First-principles data

With DD-PBE0 on HSE06 geometries, we obtain for an As-on-N substitution adjacent to an As-on-N substitution in wurtzite GaN (space group No. 186) (charge +1, spin 1/2, about Cs symmetry, nucleus: Ga with 3 N at 1.92 to 1.93 Å and 1 As at 2.28 Å, 2.28 Å from the atom with the most spin, mean of 2 alike) (remark: the isotropic part lacks core polarization) an isotropic hyperfine parameter a(⁶⁹Ga) of -24.6 MHz and an axial hyperfine coupling constant b of ⁶⁹Ga (with A∥ = a + 2b) of -1.13 MHz.